Simulation summary

Task: estimate the r²SCAN result for an O atom (bonded to 3 Ga at 1.84 to 1.97 Å) in a-In–Ga–Zn–O with cation ratio In:Ga:Zn = 1:4:1 (non-defective cell, melt-quench realization 7) (remark: such values missed their lab check; a learned potential made the glass).
Answer: ¹⁷O C_Q 4.72 MHz and electric field gradient asymmetry parameter 0.14

Task: estimate the r²SCAN result for the point defect Fe_i in alpha-Al2O3 (minimum-energy configuration at every charge state) (remark: the supercell may bias an open shell's anisotropy; not checked against measurements).
Answer: formation energy shift per percent of tensile biaxial (001) strain, q = +1, at EF = EV -144 meV/% and strain coefficient of the formation energy for uniaxial stress along [100], tension positive, charge state q = +1, EF = VBM -51 meV/%